Simulation summary

Within r2SCAN ΔSCF on r2SCAN+rVV10 geometries, a Zn atom (in C2H5OZn; bonded to O, and to 2 O of the surface) of the adsorbed product of the step O-ZnEt* + H2O2 → O-Zn(OEt)* + H2O (earlier: ZnEt2 binds at O-H and loses Et as C2H6) on hydroxylated (0001) slab of wurtzite ZnO (bridging OH: 5.6 nm⁻²) (adsorbed at a surface density of 0.92 × 10¹⁴ per cm²) (remark: not checked against measurements; the slab has an unscreened polarization field; the product may have lower forms) is found to have a core-level Zn 2p3/2 binding-energy shift relative to Zn bonded to 2 C in gaseous ZnEt2 of -3.93 eV, an initial-state part of the Zn 2p3/2 shift (relative to Zn bonded to 2 C in gaseous ZnEt2) of -3.05 eV and a final-state (screening) part of the Zn 2p3/2 shift (relative to Zn bonded to 2 C in gaseous ZnEt2) of -0.88 eV.
Within PBEsol ΔSCF on r2SCAN+rVV10 geometries, a surface Zn atom (bonded to 3 O, and to C of the adsorbate; 0.7 Å below the adsorbate-free surface's top heavy atom) beside intact adsorbed Pt(MeCp)Me3 on a-InGaZnO4 (6.9 OH/nm²) (adsorbed at a surface density of 0.86 × 10¹⁴ per cm²) (remark: its lab check passed, but had no case like this; one small patch, and a learned potential made the glass; the surface is metastable, as it has a lower form; partly dissociated, with a bond stretched by over 18%; a bond of the surface opens) is found to have a Zn 2p3/2 CLS relative to the substrate component of 0.50 eV.
Within r2SCAN ΔSCF on r2SCAN+rVV10 geometries, a Zn atom (in C2H5Zn; bonded to C, and to O and Ge of the surface) of reacted ZnEt2 (split into C2H5Zn (on Ge and O) and C2H5 (on Si)) on Si0.5Ge0.5(100), with OH on each dimer's Si and H on its Ge, on alternate sides of the row (coverage 0.82 per nm²) (remark: not checked against measurements; one random arrangement of the alloy; other products may be lower) is found to have a core-level Zn 2p3/2 binding-energy shift relative to Zn bonded to 2 C in gaseous ZnEt2 of -1.98 eV, an initial-state part of the Zn 2p3/2 shift (relative to Zn bonded to 2 C in gaseous ZnEt2) of -0.06 eV and a final-state (screening) part of the Zn 2p3/2 shift (relative to Zn bonded to 2 C in gaseous ZnEt2) of -1.92 eV.
Within r2SCAN ΔSCF on r2SCAN+rVV10 geometries, a surface Zn atom (bonded to 3 S, and to O of the adsorbate; 0.3 Å below the adsorbate-free surface's top heavy atom) beside intact adsorbed acetylacetone (enol) on bare zinc-blende ZnS(110) (coverage 0.82 per nm²) (remark: its lab check passed, but had no case like this) is found to have a Zn 2p3/2 CLS relative to the substrate component of -0.07 eV, an initial-state component of the Zn 2p3/2 binding energy shift with respect to the substrate line of -0.36 eV and a final-state contribution to the Zn 2p3/2 core-level shift relative to the substrate peak of 0.29 eV.
A Zn atom (in CH3Zn; bonded to C, and to 3 Ru of the surface) of reacted ZnMe2 (split into CH3Zn (on Ru) and CH3 (on Ru)) on (0001) face of ruthenium with 25% of its hcp hollows filled by oxygen in a 2×2 superstructure (adsorbed at a surface density of 0.99 × 10¹⁴ per cm²) was studied in r2SCAN ΔSCF on r2SCAN+rVV10 geometries (remark: not checked against measurements; other products may be lower), where its core-level Zn 2p3/2 binding-energy shift (relative to Zn bonded to 2 C in gaseous ZnMe2, after adding the adsorbate-free surface's work function) equals -2.40 eV, its initial-state part of the Zn 2p3/2 shift (relative to Zn bonded to 2 C in gaseous ZnMe2, after adding the adsorbate-free surface's work function) equals 0.75 eV and its final-state (screening) part of the Zn 2p3/2 shift (relative to Zn bonded to 2 C in gaseous ZnMe2, after adding the adsorbate-free surface's work function) equals -3.15 eV.